Simulation summary

When the band of the C-C stretch of CH3 bonded to C (mixed with the rock of CH3 bonded to C; the higher in wavenumber of 2 such; 2 modes per cell) at the reacting site after the step O-H* + O-Hf(NEtMe)3* → (O)2Hf(NEtMe)2* + HNEtMe (earlier: Hf(NEtMe)4 binds at O-H and loses NEtMe as HNEtMe) on amorphous SiO2 surface with 4.1 OH groups per nm² (lateral cell size 1.5 nm²) is calculated with r²SCAN+rVV10 (remark: not checked against measurements; one small patch, and a learned potential made the glass; the product may have lower forms), the infrared intensity (per cell, field normal to the surface) is 4.9 km/mol.
When a substrate-free HfO2 film with a thickness of 8 cation layers, cut parallel to the (101) plane of the polar Pca21 crystal (polar axis [001], H2O-covered surfaces (4 H2O/36 Å² each)) is calculated with r²SCAN on r²SCAN+rVV10 geometries (remark: not checked against measurements; it may have no barrier to the lower form; some molecules are loosely bound and turn easily; sensitive to the arrangement of H; only metastable), the vacuum level at the polarization's positive face minus that at its negative face is -1.37 eV.